DFT results

Crystal  Symmetry  Functional  ΔE_f [eV/atom]
Zn3Ag3Al2  P-62m  PBEsol  0.05